With HSE06 hybrid DFT, we obtain for Fe_Ga–As_N in GaN (gallium(III) nitride) (charge 0, spin 5/2, about C3v symmetry, nucleus: Ga with 4 N at 1.96 to 1.97 Å, 5.62 Å from the atom with the most spin) a ⁶⁹Ga quadrupolar coupling constant C_Q of 5.92 MHz, a quadrupole asymmetry parameter of 0.00, a Voronoi atomic spin population ρ of 0.005 electrons, a s-projected spin magnetization within the atom's PAW sphere of -0.001 electrons, a site-projected net spin of p character (PAW sphere) of -0.001 electrons and a d contribution to the site's PAW-sphere spin magnetisation of 0.001 electrons.
Calculations on Al on Ga's site next to Ca on Ga's site in β-Ga2O3 (space group C2/m) (charge +1, spin 1, on the Ga site with 6 O at a mean 2.00 Å and the Ga site with 6 O at a mean 2.00 Å, about C1 symmetry, nucleus: Ga with 4 O at 1.80 to 1.92 Å, 3.86 Å from the atom with the most spin) with PBEsol on HSE06 geometries yield a ⁶⁹Ga quadrupolar coupling constant C_Q of 29.6 MHz and a Voronoi atomic spin population ρ of -0.003 electrons.